First-principles data

[DFT-PBEsol] Ga2Sc3N5 (R-3m, #166), lattice fixed to that of Sc3In2N5: theoretical Eg (direct) = 1.583 eV
[GW (G₀W₀@PBE)] MgZnF4 (Cmmm): theoretical Eg (direct) = 9.163 eV
[GW (G₀W₀@PBE)] SnO2 (I-42d): theoretical Eg (direct) = 4.261 eV; vs experiment: SnO2 (rutile, P42/mnm): band gap = 3.7 eV (0 K)
[GW (G₀W₀@PBEsol)] rock-salt germanium telluride (remark: doubtful: the gap is so narrow that the bands may be crossed or inverted): theoretical Eg (direct) = 0.123 eV